Computed values

compound & system & method & remark & result \\
\hline
the gas-phase dissociative electron attachment e⁻ + CoOF2 → CoOF + F⁻ & - & r2SCAN-D4//ωB97X-D3(BJ) & not checked against measurements & thermochemical threshold E$_{th}$(0 K) 0.04 eV \\
formation of 2 O* from O$_2$* on the Si-terminated (112) facet of tetragonal MoSi$_2$ initially covered by 7.3 O adatoms per nm² & 1.24 nm² cell & harmonic transition-state theory on r2SCAN+rVV10//rev-vdW-DF2 & the same calculation in rev-vdW-DF2 missed its lab check on clean surfaces' barriers; the surface itself rearranges; the layer rearranges into a lower form than its reference; an adsorbed state may be short-lived; it may split as it lands; the layer has a lower arrangement that the search missed; counts from the reactant's rearranged layer; the top may be too high, as its layer is in a higher form than the reactant's; may include a further rebuilding of the surface & log10 k$_{fwd}$ (s⁻¹) at 200 °C 6.3; log10 k$_{fwd}$ (s⁻¹) at 300 °C 7.5; log10 k$_{fwd}$ (s⁻¹) at 400 °C 8.4 \\
a-HfO$_2$ (6.7 OH/nm²) & surface Hf atom (bonded to 6 O, and to F of the adsorbate; 3.3 Å below the adsorbate-free surface's top heavy atom; one of 2 alike) beside reacted F2 (split into 2 × F (on Hf)), coverage 0.84 per nm² & HSE06 ΔSCF on r2SCAN+rVV10 geometries & its lab check passed, but had no case like this; one small patch, and a learned potential made the glass; its calibration, in a metal, may not carry over; other products may be lower; less sure for a transition metal in a compound & Hf 4f7/2 binding energy (referenced to the vacuum level of the adsorbate-free surface, calibrated to one measured line) 20.85 eV \\
sublimation 1/2 Ta2(OiPr)8(OMe)2(s) → TaC13H31O5(g) & molecular crystal, space group P-1, 1 formula unit per primitive cell & r2SCAN+rVV10//rev-vdW-DF2 & the same calculation in rev-vdW-DF2 missed its lab check on differences between like compounds & electronic sublimation energy (no vibrational corrections) 161.2 kJ mol⁻¹; enthalpy of sublimation at 298 K 157.0 kJ mol⁻¹ \\
amorphous InGaZnO4 of low density (4.75 g/cm³) & O atom (neighbours Zn at 1.87 Å (which has 4 O), In at 2.03 Å (4 O), In at 2.05 Å (5 O); 2.51 Å from the defect) at an O vacancy holding one H (charge +1; as H on metal; the missing O was bonded to 3 In; nearest metals In at 2.2 Å, In at 2.2 Å, In at 3.0 Å, Zn at 3.2 Å and In at 3.7 Å) & HSE06 ΔSCF on r2SCAN geometries & not checked against measurements; a learned potential made the glass; without the cell's charged background, about 0.2 eV higher per unit of positive charge & ΔBE(O 1s) relative to the O mean in the defect-free film -0.08 eV \\
the gas-phase dissociative electron attachment e⁻ + MoHF4 → MoHF3 + F⁻ & - & B2GP-PLYP-D3(BJ)//ωB97X-D3(BJ) & not checked against measurements & thermochemical threshold E$_{th}$(0 K) 0.48 eV \\
activated complex for oxygen diffusion into the (111) face of iridium & the most weakly bound atom of an adsorbed layer of 5.2 O atoms/nm² (3 per cell), with the others left on the surface, between its most stable site up to 2.15 Å deep and that 2.15 to 4.3 Å deep & rev-vdW-DF2 & - & largest atomic displacement in the host lattice caused by all the cell's oxygen atoms together 1.09 Å; O-induced host strain energy (supercell total for all O atoms) 3.94 eV \\
Al(Me-amd)(CH3)2 adsorbed on Ru(0001) & Me-amd: N,N'-dimethylacetamidinate & optB88-vdW//rev-vdW-DF2 & the same calculation in rev-vdW-DF2 missed its lab check; a bond is so stretched that an adsorbate may be little more than its pieces; some starts fell apart, so it may be short-lived & adsorption energy, with more negative values meaning stronger binding -2.48 eV; formation energy (reference phases: Al(s), CH$_4$(g), NH$_3$(g), H$_2$(g)) 1.81 eV \\